Relaxed structures from a DFT study of Br on N's site in ScAl7N8 (Cm)

They can include metastable forms and reference structures, such as a clean host or a free molecule. Learned potentials proposed many of the starting structures, and made any amorphous part.

A periodic cell (Al28BrN31Sc4, net moment 2 μB), relaxed in HSE06:
64
Lattice="-5.0116 6.3218 5.4805 5.0116 6.3218 -5.4805 -5.0257 6.3218 -5.484" pbc="T T T"
Al 0.089 11.014 -8.087
Al -2.414 12.643 -7.351
N -0.623 9.443 -7.348
Al -2.507 9.464 -7.302
N -0.507 12.643 -7.283
N -2.904 6.321 -5.48
Al -0.892 6.322 -5.451
N -3.048 9.523 -5.498
Al -4.946 9.554 -5.464
Sc -4.974 12.643 -5.475
N -2.908 12.643 -5.509
Al -4.945 15.731 -5.463
N -3.047 15.763 -5.497
Sc 4.779 6.317 -5.436
Sc 0.036 9.384 -5.43
N 2.13 9.465 -5.435
Al -2.431 11.055 -4.61
Al -2.431 14.231 -4.61
Al -2.687 7.971 -4.457
N -5.605 11.009 -4.498
N -0.557 11.117 -4.525
N -5.605 14.276 -4.497
N -0.797 7.859 -4.417
N -5.325 8.123 -4.386
Al 2.85 8.095 -4.38
N -5.323 17.16 -4.382
N -3.078 11.032 -2.8
Al 0.04 11.042 -2.758
N -3.078 14.254 -2.799
N 1.96 4.728 -2.727
Al 0.015 4.763 -2.744
Al 0.014 7.88 -2.743
N 1.958 7.915 -2.724
Al -5.024 11.064 -2.731
Al -5.023 14.222 -2.73
N -3.057 4.712 -2.595
Al -4.924 7.95 -2.609
N -3.058 7.932 -2.595
Al -2.381 12.642 -2.21
N -0.568 12.645 -2.006
N -0.579 6.321 -1.91
N -5.635 9.52 -1.87
Al -7.614 12.643 -1.919
N -5.728 12.643 -1.899
Al -2.401 3.129 -1.783
N -0.502 3.16 -1.813
Al -2.466 6.322 -1.793
Al -7.519 9.501 -1.82
Al -2.401 9.515 -1.782
N -0.502 9.483 -1.812
Br -3.469 12.647 -0.088
Al -4.973 6.321 0.039
N -3.03 6.321 0.038
N -2.884 9.498 0.045
Sc -4.976 9.58 0.049
Al -2.452 4.746 0.936
Al -2.453 7.897 0.936
N -5.568 7.848 0.955
Al -7.697 10.994 1.024
Al -2.161 10.87 1.094
N -5.807 11.107 1.062
N -3.096 4.721 2.728
Al -4.97 7.925 2.722
N -3.095 7.922 2.728

A periodic cell (Al28BrN31Sc4, charge -1, net moment 3 μB), relaxed in HSE06 with forces of up to 0.14 eV/Å left:
64
Lattice="-5.0116 6.3218 5.4805 5.0116 6.3218 -5.4805 -5.0257 6.3218 -5.484" pbc="T T T"
Al 0.081 11.014 -8.089
N -0.614 9.437 -7.352
Al -2.41 12.643 -7.371
Al -2.497 9.482 -7.306
N -0.504 12.643 -7.28
N -2.934 6.321 -5.48
Br 1.379 6.321 -5.48
Sc 4.713 6.321 -5.48
N -3.053 9.548 -5.498
Al -4.948 9.556 -5.471
Sc -4.96 12.643 -5.484
N -2.9 12.643 -5.519
Al -4.948 15.731 -5.471
N -3.053 15.739 -5.498
Al -0.964 6.321 -5.428
Sc 0.031 9.371 -5.435
N 2.127 9.464 -5.43
Al -2.427 11.076 -4.58
N -0.548 11.103 -4.55
Al -2.427 14.21 -4.58
Al -2.739 7.984 -4.451
N -5.589 11.015 -4.497
N -5.589 14.271 -4.497
N -0.854 7.879 -4.408
Al 2.85 8.038 -4.433
N -5.306 8.12 -4.391
N -5.306 17.166 -4.391
Al 0.007 4.765 -2.757
Al 0.007 7.877 -2.757
Al 0.075 11.022 -2.791
N -3.059 11.072 -2.767
N -3.059 14.214 -2.767
N 1.959 4.729 -2.74
N 1.959 7.913 -2.74
Al -5.009 11.086 -2.721
Al -5.009 14.2 -2.721
N -3.066 4.699 -2.577
N -3.066 7.943 -2.577
Al -4.931 7.951 -2.609
N -0.406 12.643 -2.105
Al -2.262 12.643 -2.025
N -0.584 6.321 -1.914
N -5.625 9.527 -1.872
Al -7.661 12.643 -1.925
N -5.762 12.643 -1.895
Al -2.392 3.095 -1.773
N -0.491 3.166 -1.821
Al -2.473 6.321 -1.793
Al -7.508 9.482 -1.826
Al -2.392 9.548 -1.773
N -0.49 9.477 -1.821
Al -4.967 6.321 0.041
N -3.02 6.321 0.046
Sc -4.98 9.594 0.046
N -2.885 9.5 0.05
Al -2.437 4.733 0.935
N -5.56 7.862 0.93
Al -2.437 7.909 0.935
Al -2.161 10.926 1.047
Al -7.751 10.981 1.029
N -5.865 11.085 1.073
N -3.066 4.693 2.718
Al -4.936 7.942 2.69
N -3.066 7.949 2.718

A periodic cell (Al28BrN31Sc4, charge +2), relaxed in DD-RSH-CAM:
64
Lattice="-5.0116 6.3218 5.4805 5.0116 6.3218 -5.4805 -5.0257 6.3218 -5.484" pbc="T T T"
Al 0.049 11.042 -8.163
N -0.637 9.47 -7.407
Al -2.52 9.442 -7.279
Al -2.432 12.642 -7.31
N -0.53 12.642 -7.308
Al -0.766 6.32 -5.462
Br 1.874 6.32 -5.462
Al -4.978 9.512 -5.478
N -3.064 9.481 -5.474
Sc 0.009 9.457 -5.479
N 2.087 9.518 -5.472
Sc -5.012 12.642 -5.49
N -2.949 12.642 -5.496
Al -4.978 15.772 -5.478
N -3.064 15.803 -5.474
Al -2.465 11.053 -4.606
Al -2.465 14.231 -4.606
N -0.683 7.855 -4.464
N -5.508 7.998 -4.483
Al -2.545 7.977 -4.465
N -5.611 10.976 -4.507
N -0.59 11.138 -4.517
N -5.611 14.308 -4.507
N -5.508 17.286 -4.483
Al 2.735 8.268 -4.317
N -3.076 11.031 -2.787
Al 0.044 11.048 -2.768
N -3.076 14.253 -2.786
N -3.086 4.717 -2.675
N 1.947 4.715 -2.688
Al 0.018 4.758 -2.738
Al -4.962 7.92 -2.683
N -3.085 7.923 -2.675
Al 0.018 7.882 -2.738
N 1.947 7.925 -2.688
Al -5.007 11.048 -2.749
Al -5.007 14.236 -2.749
Al -2.358 12.642 -2.259
N -0.553 12.642 -1.958
N -0.606 6.32 -1.935
N -5.649 9.492 -1.927
Al -7.525 12.642 -1.948
N -5.631 12.642 -1.87
Al -2.415 3.152 -1.82
N -0.516 3.154 -1.828
Al -2.492 6.32 -1.834
Al -7.531 9.52 -1.798
Al -2.415 9.489 -1.82
N -0.516 9.487 -1.828
Al -4.996 6.32 0.022
N -3.043 6.32 0.003
N -2.925 9.444 0.008
Sc -5.003 9.505 0.002
Sc -9.971 12.642 -0.013
N -7.839 12.642 -0.007
Al -2.459 4.777 0.916
Al -2.459 7.863 0.916
N -5.602 7.825 0.964
Al -7.557 10.985 1.016
N -5.695 11.107 1.017
Al -2.277 10.694 1.163
N -3.082 4.734 2.723
Al -4.967 7.915 2.712
N -3.082 7.906 2.723

A periodic cell (Al28BrN31Sc4, charge +1, net moment 1 μB), relaxed in DD-RSH-CAM with forces of up to 0.12 eV/Å left:
64
Lattice="-5.0116 6.3218 5.4805 5.0116 6.3218 -5.4805 -5.0257 6.3218 -5.484" pbc="T T T"
Al 0.056 11.042 -8.182
N -0.639 9.474 -7.407
Al -2.517 9.435 -7.281
Al -2.42 12.641 -7.31
N -0.523 12.642 -7.316
Br 1.881 6.32 -5.451
Al -4.969 9.509 -5.476
N -3.052 9.472 -5.47
Sc 0.022 9.461 -5.484
N 2.094 9.519 -5.478
Sc -5.005 12.644 -5.492
N -2.942 12.641 -5.497
Al -4.968 15.778 -5.478
N -3.051 15.812 -5.471
N -2.713 6.323 -5.387
Al -0.77 6.322 -5.44
Al -2.46 11.048 -4.602
Al -2.462 14.236 -4.605
N -5.498 8.015 -4.488
N -5.611 10.985 -4.523
N -0.587 11.132 -4.53
N -5.614 14.303 -4.521
N -5.502 17.267 -4.483
N -0.646 7.875 -4.449
Al -2.518 7.965 -4.443
Al 2.751 8.274 -4.316
N -3.119 11.015 -2.801
Al -5.045 11.052 -2.751
Al 0.039 11.084 -2.758
Al -5.046 14.232 -2.75
N -3.121 14.271 -2.804
N -3.078 4.713 -2.663
N 1.956 4.715 -2.68
Al 0.03 4.75 -2.73
Al -4.955 7.919 -2.704
N -3.077 7.928 -2.661
Al 0.031 7.892 -2.73
N 1.958 7.922 -2.683
Al -2.448 12.644 -2.279
N -0.676 12.648 -2.039
N -0.6 6.321 -1.935
N -5.65 9.487 -1.929
Al -7.613 12.635 -1.856
N -5.661 12.642 -1.865
Al -2.415 3.143 -1.821
N -0.514 3.145 -1.826
Al -2.488 6.32 -1.834
Al -7.528 9.524 -1.803
Al -2.416 9.497 -1.819
N -0.515 9.495 -1.826
Sc -9.952 12.632 -0.088
Al -5.001 6.319 0.016
N -3.046 6.32 0.001
N -2.919 9.441 0.006
Sc -4.991 9.505 -0.007
Al -2.458 4.778 0.917
N -5.6 7.832 0.942
Al -2.462 7.86 0.922
Al -7.53 10.998 1.034
N -5.659 11.089 1.031
Al -2.263 10.688 1.166
N -3.077 4.721 2.71
Al -4.979 7.885 2.712
N -3.084 7.911 2.719

A periodic cell (Al28BrN31Sc4), relaxed in DD-RSH-CAM:
64
Lattice="-5.0116 6.3218 5.4805 5.0116 6.3218 -5.4805 -5.0257 6.3218 -5.484" pbc="T T T"
Al 0.089 11.011 -8.091
Al -2.409 12.641 -7.357
N -0.618 9.441 -7.348
Al -2.509 9.473 -7.309
N -0.496 12.641 -7.275
N -2.889 6.322 -5.483
Al -0.953 6.324 -5.461
N -3.049 9.535 -5.502
Al -4.95 9.553 -5.473
Sc -4.978 12.642 -5.481
N -2.908 12.642 -5.509
Al -4.945 15.729 -5.471
N -3.044 15.748 -5.504
Sc 4.935 6.318 -5.396
Sc 0.053 9.381 -5.423
N 2.161 9.391 -5.416
Al -2.429 11.063 -4.612
Al -2.427 14.222 -4.613
N -5.603 10.998 -4.511
N -0.552 11.117 -4.517
N -5.604 14.286 -4.51
N -0.814 7.87 -4.416
Al 2.862 7.908 -4.367
Al -2.68 8.006 -4.442
N -5.292 8.104 -4.416
N -5.276 17.175 -4.411
N -3.075 11.039 -2.798
N -3.074 14.248 -2.801
N 1.949 4.731 -2.71
Al 0.008 4.766 -2.748
Al 0.006 7.878 -2.744
N 1.948 7.91 -2.709
Al 0.031 11.042 -2.75
Al -5.034 11.062 -2.749
Al -5.033 14.221 -2.748
N -3.06 4.704 -2.583
Al -4.927 7.949 -2.614
N -3.065 7.939 -2.584
Al -2.392 12.643 -2.183
Al -7.617 12.642 -1.965
N -5.769 12.639 -1.956
N -0.592 6.321 -1.913
N -5.629 9.52 -1.872
N -0.574 12.643 -1.946
Al -2.401 3.122 -1.773
N -0.508 3.158 -1.816
Al -2.472 6.322 -1.786
Al -7.519 9.49 -1.829
Al -2.402 9.521 -1.772
N -0.508 9.484 -1.813
Br -3.653 12.669 -0.137
Al -4.961 6.321 0.047
N -3.02 6.323 0.051
Sc -4.96 9.581 0.055
N -2.853 9.58 0.065
Al -2.445 4.708 0.935
Al -2.445 7.937 0.936
N -5.562 7.846 0.963
Al -7.693 10.958 1.037
N -5.821 11.099 1.058
Al -2.139 11.061 1.111
N -3.11 4.711 2.725
Al -4.979 7.922 2.73
N -3.108 7.93 2.726

A periodic cell (Al28BrN31Sc4, charge -1, net moment 1 μB), relaxed in DD-RSH-CAM with forces of up to 0.13 eV/Å left:
64
Lattice="-5.0116 6.3218 5.4805 5.0116 6.3218 -5.4805 -5.0257 6.3218 -5.484" pbc="T T T"
Al 0.091 11.009 -8.077
Al -2.414 12.643 -7.369
N -0.618 9.437 -7.348
Al -2.502 9.489 -7.323
N -0.506 12.643 -7.279
Sc 4.853 6.322 -5.473
Al -4.936 9.555 -5.468
N -3.045 9.559 -5.509
Sc -4.968 12.643 -5.476
N -2.905 12.643 -5.515
Al -4.936 15.731 -5.468
N -3.045 15.727 -5.509
Al -1.002 6.321 -5.43
Sc 0.035 9.36 -5.422
N 2.138 9.444 -5.418
Al -2.424 11.078 -4.585
Al -2.423 14.208 -4.585
Al 2.889 7.958 -4.481
N -5.595 11.002 -4.503
N -0.547 11.11 -4.539
N -5.595 14.284 -4.503
N -0.875 7.881 -4.396
Al -2.754 8.004 -4.438
N -5.233 8.108 -4.388
N -5.232 17.178 -4.388
N 1.973 4.74 -2.764
Al 0.009 4.766 -2.758
Al 0.009 7.877 -2.758
N 1.974 7.902 -2.765
Al 0.051 11.031 -2.775
N -3.062 11.065 -2.77
N -3.062 14.222 -2.771
Al -5.02 11.076 -2.732
Al -5.02 14.21 -2.732
N -3.062 4.702 -2.556
N -3.062 7.94 -2.556
Al -4.921 7.955 -2.596
Al -7.639 12.643 -1.954
Al -2.335 12.644 -2.007
N -0.485 12.643 -2.043
N -0.575 6.321 -1.91
N -5.629 9.527 -1.867
N -5.783 12.643 -1.948
Al -2.391 3.103 -1.76
N -0.491 3.163 -1.815
Al -2.464 6.321 -1.781
Al -7.513 9.475 -1.843
Al -2.392 9.539 -1.76
N -0.492 9.479 -1.815
Br -3.735 12.645 -0.066
Al -4.962 6.321 0.042
N -7.931 12.643 -0.01
N -3.015 6.321 0.056
N -2.873 9.521 0.062
Sc -4.977 9.604 0.059
Al -2.441 4.72 0.94
N -5.559 7.854 0.941
Al -2.442 7.923 0.94
Al -7.766 10.96 1.043
Al -2.122 11.007 1
N -5.886 11.084 1.084
N -3.093 4.699 2.721
Al -4.961 7.933 2.705
N -3.093 7.943 2.721

A periodic cell (Al28BrN31Sc4, charge -2, net moment 2 μB), relaxed in DD-RSH-CAM:
64
Lattice="-5.0116 6.3218 5.4805 5.0116 6.3218 -5.4805 -5.0257 6.3218 -5.484" pbc="T T T"
Al 0.092 11.008 -8.09
N -0.61 9.432 -7.363
Al -2.404 12.642 -7.414
Al -2.496 9.499 -7.339
N -0.494 12.642 -7.282
Al -4.938 9.559 -5.491
N -3.047 9.574 -5.529
Sc -4.948 12.642 -5.497
N -2.888 12.642 -5.538
Al -4.938 15.726 -5.49
N -3.047 15.71 -5.528
Al -1.053 6.321 -5.425
Sc 0.043 9.339 -5.438
N 2.151 9.415 -5.42
Al -2.415 11.084 -4.593
N -0.535 11.093 -4.57
Al -2.415 14.2 -4.593
Al 2.902 7.859 -4.499
N -5.585 11.007 -4.521
N -5.586 14.277 -4.521
N -0.917 7.895 -4.401
Al -2.807 8.014 -4.446
N -5.184 8.116 -4.407
N -5.187 17.168 -4.407
N 1.956 4.734 -2.766
Al -0.001 4.765 -2.775
Al -0.002 7.875 -2.775
N 1.955 7.907 -2.766
Al 0.076 11.016 -2.81
N -3.051 11.082 -2.781
N -3.051 14.201 -2.781
Al -5.011 11.088 -2.744
Al -5.01 14.195 -2.744
Al -4.919 7.953 -2.608
N -3.063 4.692 -2.547
N -3.063 7.948 -2.546
N -0.373 12.642 -2.124
Al -7.675 12.641 -1.976
N -5.81 12.641 -1.968
N -0.583 6.32 -1.923
Al -7.508 9.463 -1.858
N -5.622 9.529 -1.883
Al -2.244 12.642 -1.93
Al -2.386 3.071 -1.764
N -0.489 3.162 -1.836
Al -2.469 6.32 -1.785
N -0.489 9.478 -1.835
Al -2.386 9.57 -1.763
Br -3.819 12.647 -0.054
Al -4.953 6.32 0.035
Sc -4.969 9.622 0.042
N -7.955 12.642 -0.028
Sc -0.194 12.641 -0.025
N -3.007 6.32 0.055
N -2.863 9.548 0.06
Al -2.43 4.699 0.924
N -5.547 7.868 0.91
Al -2.43 7.942 0.924
Al -7.816 10.948 1.034
Al -2.111 11.103 0.981
N -5.926 11.068 1.078
N -3.073 4.677 2.699
Al -4.936 7.945 2.671
N -3.073 7.962 2.699

A periodic cell (Al28BrN31Sc4, charge -3, net moment 1 μB), relaxed in DD-RSH-CAM:
64
Lattice="-5.0116 6.3218 5.4805 5.0116 6.3218 -5.4805 -5.0257 6.3218 -5.484" pbc="T T T"
Al 0.101 11.005 -8.08
Al -2.4 12.644 -7.46
N -0.624 9.433 -7.369
Al -2.493 15.767 -7.365
Al -2.507 9.502 -7.33
N -0.489 12.641 -7.274
N -2.882 12.642 -5.554
N -3.05 15.694 -5.562
Al -4.938 9.553 -5.491
N -3.046 9.584 -5.52
Sc -4.939 12.637 -5.506
Al -4.936 15.713 -5.505
Al -1.089 6.305 -5.415
Sc 0.02 9.334 -5.441
N 2.11 9.433 -5.413
Al 2.903 7.803 -4.611
Al -2.419 11.099 -4.577
N -0.542 11.092 -4.575
Al -2.42 14.203 -4.608
N -5.586 11.007 -4.523
N -5.594 14.267 -4.535
N -0.94 7.886 -4.403
Al -2.845 8.01 -4.442
N -5.14 8.114 -4.402
N -5.121 17.145 -4.404
Al -0.025 4.763 -2.776
Al -0.005 7.87 -2.786
N 1.944 7.902 -2.794
Al 0.084 11.003 -2.823
N -3.042 11.118 -2.762
Al -5.023 14.194 -2.753
N -3.079 14.221 -2.82
N 1.928 4.719 -2.747
Al -5.005 11.103 -2.739
Al -4.925 7.952 -2.607
N -3.061 4.685 -2.52
N -3.066 7.956 -2.527
N -0.3 12.627 -2.153
Al -7.717 12.637 -1.976
N -5.837 12.645 -1.971
N -0.593 6.322 -1.923
N -5.616 9.534 -1.883
Al -2.188 12.753 -1.854
N -0.484 3.168 -1.834
Al -2.478 6.319 -1.777
N -0.496 9.476 -1.844
Al -2.39 9.594 -1.758
Al -2.38 3.024 -1.736
Al -4.957 6.322 0.042
Sc -4.97 9.639 0.046
N -7.975 12.639 -0.03
Br -3.864 12.584 -0.038
Sc -0.213 12.646 -0.031
N -3.013 6.326 0.066
N -2.854 9.561 0.072
Al -2.436 4.695 0.922
N -5.548 7.878 0.909
Al -2.433 7.949 0.923
Al -7.877 10.93 1.038
Al -2.093 11.129 1.021
N -5.977 11.043 1.089
N -3.066 4.661 2.69
Al -4.93 7.95 2.672
N -3.069 7.974 2.696

A periodic cell (Al28BrN31Sc4, charge -4), relaxed in DD-RSH-CAM:
64
Lattice="-5.0116 6.3218 5.4805 5.0116 6.3218 -5.4805 -5.0257 6.3218 -5.484" pbc="T T T"
Al 0.11 11.01 -8.06
Al -2.388 12.642 -7.494
N -0.617 9.436 -7.358
Al -2.5 9.523 -7.344
N -0.478 12.646 -7.252
Al -2.498 15.762 -7.347
N -2.876 12.643 -5.554
Al -4.923 9.561 -5.486
N -3.034 9.599 -5.535
Sc -4.928 12.644 -5.495
Al -4.923 15.724 -5.492
N -3.036 15.683 -5.542
Al -1.111 6.317 -5.394
Sc 0.01 9.334 -5.423
N 2.099 9.435 -5.385
Al 2.916 7.802 -4.585
Al -2.423 11.1 -4.574
N -0.544 11.095 -4.551
Al -2.421 14.19 -4.577
N -5.593 11.012 -4.524
N -5.592 14.276 -4.525
N -0.966 7.903 -4.382
Al -2.88 8.029 -4.418
N -5.067 8.137 -4.379
N -5.044 17.148 -4.378
N 1.924 4.727 -2.765
Al -0.023 4.768 -2.769
Al -0.015 7.873 -2.773
N 1.929 7.912 -2.77
Al 0.09 11.004 -2.796
N -3.07 11.097 -2.787
N -3.072 14.193 -2.787
Al -5.014 11.103 -2.732
Al -5.016 14.189 -2.735
Al -4.902 7.96 -2.583
N -3.052 4.68 -2.476
N -3.05 7.965 -2.486
N -0.225 12.645 -2.143
Al -7.753 12.645 -1.96
N -5.858 12.648 -1.968
N -0.591 6.323 -1.905
N -5.626 9.533 -1.874
N -0.484 3.172 -1.822
Al -2.477 6.323 -1.752
N -0.482 9.469 -1.83
Al -2.142 12.648 -1.759
Al -2.379 2.994 -1.705
Al -2.375 9.651 -1.707
N -7.98 12.646 -0.015
Br -3.893 12.602 -0.021
Sc -0.217 12.643 -0.008
Al -4.957 6.324 0.065
N -3.014 6.323 0.093
N -2.903 9.527 0.095
Sc -4.995 9.64 0.06
Al -2.439 4.693 0.938
N -5.554 7.875 0.929
Al -2.437 7.949 0.938
Al -2.088 11.158 0.902
Al -7.904 10.931 1.065
N -5.994 11.054 1.107
N -3.06 4.654 2.705
Al -4.922 7.964 2.684
N -3.061 7.991 2.705

A periodic cell (Al28BrN31Sc4, charge +1, net moment 1 μB), relaxed in DD-RSH-CAM with forces of up to 0.14 eV/Å left:
64
Lattice="-5.0116 6.3218 5.4805 5.0116 6.3218 -5.4805 -5.0257 6.3218 -5.484" pbc="T T T"
Al 0.033 11.04 -8.149
N -0.642 9.465 -7.376
Al -2.521 9.434 -7.266
Al -2.429 12.637 -7.303
N -0.53 12.64 -7.287
N -2.766 6.344 -5.471
Al -0.775 6.331 -5.465
Br 1.86 6.318 -5.458
Al -4.974 9.5 -5.477
N -3.058 9.482 -5.465
Sc 0.019 9.469 -5.45
N 2.096 9.51 -5.484
N -2.943 12.637 -5.488
Sc -5.008 12.669 -5.493
N -3.027 15.787 -5.475
Al -4.955 15.855 -5.512
Al -2.453 11.05 -4.589
Al -2.459 14.228 -4.604
N -0.667 7.863 -4.46
N -5.494 7.993 -4.489
Al -2.541 7.969 -4.465
N -5.595 10.988 -4.534
N -0.578 11.14 -4.477
N -5.611 14.342 -4.524
N -5.558 17.279 -4.425
Al 2.755 8.258 -4.324
Al -5.02 11.047 -2.764
N -3.095 11.027 -2.784
Al -5.027 14.25 -2.759
N -3.105 14.265 -2.801
N -3.093 4.717 -2.686
N 1.932 4.709 -2.668
Al 0.012 4.755 -2.733
Al -4.967 7.909 -2.701
N -3.092 7.913 -2.678
Al 0.016 7.876 -2.74
N 1.95 7.914 -2.691
Al 0.069 11.066 -2.666
Al -2.405 12.654 -2.262
N -0.626 12.696 -2.001
N -0.611 6.315 -1.936
N -5.646 9.489 -1.941
Al -7.541 12.61 -1.933
N -5.632 12.642 -1.884
Al -2.424 3.148 -1.83
N -0.524 3.16 -1.832
Al -2.496 6.318 -1.838
N -0.549 9.446 -1.842
Al -7.528 9.516 -1.809
Al -2.43 9.478 -1.821
Sc 0.07 12.545 -0.082
Al -4.994 6.314 0.043
N -3.036 6.321 0
N -2.951 9.444 0.01
Sc -5.022 9.51 -0.011
Al -2.443 4.77 0.894
Al -2.458 7.87 0.916
N -5.597 7.832 0.953
Al -7.553 10.995 0.996
N -5.686 11.111 1.02
Al -2.305 10.689 1.177
N -3.044 4.712 2.679
Al -4.984 7.924 2.705
N -3.089 7.895 2.731

A periodic cell (Al28BrN31Sc4, net moment 2 μB), relaxed in DD-RSH-CAM:
64
Lattice="-5.0116 6.3218 5.4805 5.0116 6.3218 -5.4805 -5.0257 6.3218 -5.484" pbc="T T T"
Al 0.089 11.012 -8.091
N -0.624 9.444 -7.351
Al -2.41 12.643 -7.352
Al -2.508 9.464 -7.301
N -0.505 12.643 -7.284
N -2.9 6.321 -5.478
N -3.048 9.523 -5.496
Al -4.945 9.552 -5.461
Sc -4.974 12.643 -5.475
N -2.909 12.643 -5.51
Al -4.944 15.733 -5.459
N -3.047 15.763 -5.495
Al -0.892 6.322 -5.449
Sc 4.785 6.316 -5.435
Sc 0.035 9.386 -5.431
N 2.128 9.471 -5.434
Al -2.431 11.056 -4.61
Al -2.431 14.229 -4.609
Al -2.678 7.973 -4.455
N -5.605 11.008 -4.497
N -0.559 11.118 -4.524
N -5.605 14.278 -4.497
N -0.796 7.859 -4.417
N -5.328 8.121 -4.388
Al 2.847 8.101 -4.382
N -5.326 17.162 -4.383
N -3.078 11.034 -2.8
Al 0.039 11.044 -2.758
N -3.077 14.251 -2.8
N 1.961 4.727 -2.728
Al 0.013 4.765 -2.745
Al 0.012 7.878 -2.744
N 1.959 7.916 -2.724
Al -5.025 11.063 -2.732
Al -5.024 14.223 -2.731
N -3.059 4.711 -2.596
N -3.06 7.933 -2.597
Al -4.923 7.952 -2.613
Al -2.38 12.641 -2.208
N -0.568 12.646 -2.004
N -0.582 6.321 -1.911
N -5.637 9.519 -1.873
Al -7.611 12.643 -1.92
N -5.732 12.643 -1.901
Al -2.398 3.13 -1.782
N -0.501 3.16 -1.812
Al -2.468 6.322 -1.794
Al -7.521 9.501 -1.819
Al -2.398 9.514 -1.781
N -0.501 9.483 -1.811
Br -3.477 12.647 -0.09
Al -4.973 6.321 0.041
N -3.029 6.321 0.039
N -2.886 9.491 0.046
Sc -4.977 9.577 0.048
Al -2.451 4.747 0.938
Al -2.451 7.895 0.938
N -5.57 7.846 0.956
Al -7.689 10.992 1.026
Al -2.163 10.864 1.091
N -5.806 11.107 1.062
N -3.098 4.722 2.73
Al -4.971 7.923 2.722
N -3.097 7.921 2.729

A periodic cell (Al28BrN31Sc4, charge -1, net moment 3 μB), relaxed in DD-RSH-CAM with forces of up to 0.16 eV/Å left:
64
Lattice="-5.0116 6.3218 5.4805 5.0116 6.3218 -5.4805 -5.0257 6.3218 -5.484" pbc="T T T"
Al 0.08 11.013 -8.094
N -0.615 9.439 -7.355
Al -2.408 12.643 -7.372
Al -2.498 9.479 -7.305
N -0.503 12.643 -7.28
N -2.925 6.321 -5.478
Sc 4.722 6.321 -5.48
N -3.054 9.547 -5.497
Al -4.948 9.554 -5.468
Sc -4.961 12.643 -5.484
N -2.901 12.643 -5.52
Al -4.948 15.732 -5.468
N -3.054 15.74 -5.497
Al -0.958 6.321 -5.425
Sc 0.03 9.375 -5.436
N 2.125 9.471 -5.43
Al -2.427 11.076 -4.582
Al -2.427 14.21 -4.582
N -5.59 11.013 -4.498
N -0.55 11.105 -4.546
N -5.59 14.273 -4.498
N -0.851 7.879 -4.409
Al -2.73 7.987 -4.45
Al 2.846 8.046 -4.431
N -5.31 8.119 -4.393
N -5.31 17.167 -4.393
Al 0.004 4.767 -2.756
Al 0.004 7.876 -2.756
Al 0.075 11.025 -2.789
N -3.059 11.071 -2.77
N -3.059 14.215 -2.77
N 1.958 4.726 -2.736
N 1.958 7.916 -2.736
Al -5.011 11.084 -2.723
Al -5.011 14.203 -2.723
N -3.069 4.699 -2.579
N -3.069 7.943 -2.579
Al -4.931 7.951 -2.614
N -0.407 12.643 -2.102
Al -2.264 12.643 -2.03
N -0.588 6.321 -1.914
N -5.627 9.525 -1.874
Al -7.653 12.643 -1.925
N -5.761 12.643 -1.895
Al -2.39 3.096 -1.772
N -0.491 3.166 -1.821
Al -2.476 6.321 -1.794
Al -7.51 9.485 -1.825
Al -2.39 9.546 -1.772
N -0.491 9.477 -1.821
Al -4.968 6.321 0.043
N -3.02 6.321 0.046
Sc -4.982 9.589 0.045
Br -3.631 12.643 -0.003
N -2.886 9.493 0.051
Al -2.436 4.736 0.938
N -5.562 7.859 0.934
Al -2.436 7.907 0.938
Al -2.165 10.918 1.049
Al -7.742 10.978 1.031
N -5.863 11.085 1.071
N -3.068 4.696 2.72
Al -4.936 7.939 2.692
N -3.068 7.947 2.72
